DFT results

## AgNbO3 [R3c], (21-31) surface
r2SCAN meta-GGA results
surface energy σ: 0.97 J/m^2